First-principles data

YNiSb (P6₃mc); DFT-HSE06; calculated VBM–CBM gap: 0.00 eV
La8AuGe5 (I-4); DFT-r2SCAN; calculated VBM–CBM gap: 0.00 eV
Mg₃MnO₄ (Pm3̄m); DFT-HSE06; calculated VBM–CBM gap: 3.55 eV
monoclinic potassium hexachlorostannate(IV); r2SCAN+rVV10; calculated VBM–CBM gap: 3.27 eV
Cu4MnTe4 (I-42m); DFT-HSE06; calculated VBM–CBM gap: 0.00 eV
NaV₅Se₈ (Cm); DFT-HSE06; calculated VBM–CBM gap: 0.88 eV
CsAt₂ (I4/mmm); DFT-HSE06; calculated VBM–CBM gap: 1.78 eV
Au7GaGe2 (Cmmm); DFT-HSE06; calculated VBM–CBM gap: 0.00 eV
Sr₂Ni₂Au (Immm); DFT-r2SCAN; calculated VBM–CBM gap: 0.00 eV
K3PaU3S8 (R-3m); DFT-HSE06; calculated VBM–CBM gap: 0.32 eV
C20H15NS (P21); DFT-HSE06; calculated VBM–CBM gap: 3.35 eV
MoFe₂Rh₅ (I4/mmm); DFT-r2SCAN; calculated VBM–CBM gap: 0.00 eV
SrCoC (P21/c); DFT-r2SCAN; calculated VBM–CBM gap: 0.00 eV
Rb₂Pt(OH)₆ (P3̄); DFT-HSE06; calculated VBM–CBM gap: 4.66 eV
ordered TiFeRuGa₀.₅Al₀.₅ (P4̄m2); DFT-HSE06; calculated VBM–CBM gap: 0.33 eV
Cs₂PuI₄Cl₂ (C2/m); r2SCAN+U; calculated VBM–CBM gap: 0.86 eV